First-principles data

bare ruthenium (0001) substrate, band of the bend of CH bonded to two C and Ru (mixed with the C-C stretch of CH bonded to two C and Ru; the 2nd highest in wavenumber of 7 such; 2 modes per cell) at the reacting site after the step C5H5* → C5H4* + H* (earlier: Cp is adsorbed alone), slab model with a cell area of 1.0 nm² / r²SCAN+rVV10 (remark: not checked against measurements; the product may have lower forms) / per-cell infrared absorption intensity for light polarized normal to the surface 0.2 km/mol
α-cristobalite SiO2(101) with 4.9 single silanols per nm², C atom (in C4H13MoN2O; bonded to 3 H and N; one of 4 alike) of the adsorbed product of the step O-Mo(NMe2)3* + H2O → O-Mo(NMe2)2(OH)* + HNMe2 (earlier: Mo(NMe2)4 binds at O-H and loses NMe2 as HNMe2), coverage 0.61 per nm² / PBEsol ΔSCF on r²SCAN+rVV10 geometries (remark: its lab check passed, but had no case like this; not fully relaxed in its magnetic state; the product may have lower forms) / E_B(C 1s) (adsorbate-free surface E_vac = 0, calibrated to one experimental line) 290.96 eV
M-phase (P21/c) HfO2 (-111) film with 6 layers of metal ions and vacuum on both sides, with 2 H2O taken up on each face, doped with 1 Al for Hf and 1 interstitial H per 44 Å² cell, dopants in the middle layers / r²SCAN+rVV10 (remark: not checked against measurements; sensitive to the arrangement of H) / magnitude of the doping-induced change in the vacuum-level step 0.23 eV
a-GeSe2, one CO molecule, saddle point at a single cell's diffusion bottleneck, whose center is 2.44 Å from the closest atom of the guest-free glass, closest contact d(C–Se) = 2.56 Å / r²SCAN+rVV10 (remark: a learned potential made the glass; a lower path may be missing) / total Bader charge of the molecule -0.15 e / guest molecule bond length 1.150 angstrom / greatest distance moved by any atom of the glass 0.78 angstrom / strain energy stored in the glass 0.38 eV
reaction Al(CH3CH(CH2)CH3)3Cl* → Al(CH3CH(CH2)CH3)2Cl* + CH3CH(CH2)CH3* on Al/Cu-terminated θ-CuAl2(101) / rev-vdW-DF2 (remark: this method missed its lab check) / activation barrier relative to the adsorbed reactant 0.24 eV
bare anatase TiO2(101), F atom (in F3Si; bonded to Si, and to Ti of the surface) of reacted SiF4 (split into F3Si (on O and Ti) and F (on Ti)), coverage 0.86 per nm² / PBEsol ΔSCF on r²SCAN+rVV10 geometries (remark: its lab check passed, but had no case like this; other products may be lower) / E_B(F 1s) (adsorbate-free surface E_vac = 0, calibrated to one experimental line) 692.61 eV
non-crystalline In–Ga–Zn oxide with [In]:[Ga]:[Zn] = 1:4:1, Ga atom (bonded to 5 O at 1.87 to 2.01 Å), defect-free quenched configuration #5 / HSE06 on r²SCAN geometries (remark: such values missed their lab check; a learned potential made the glass) / ⁷¹Ga quadrupolar coupling constant C_Q -14.3 MHz
baddeleyite (zirconia), hafnium–oxygen complex (Hf_{Zr}–O_{i}), charge -1, spin 1/2, about C1 symmetry, nucleus: Zr with 8 O at 2.07 to 2.36 Å, 2.21 Å from the atom with the most spin / HSE06 (remark: this charge is never the stable one; the isotropic part is numerically unsure by about 3 MHz; the isotropic part lacks core polarization) / ⁹¹Zr hyperfine interaction tensor eigenvalue closest to zero 11.8 MHz / intermediate-magnitude principal value of the ⁹¹Zr hyperfine tensor 12.5 MHz / largest-magnitude principal value of the ⁹¹Zr hyperfine tensor 13.6 MHz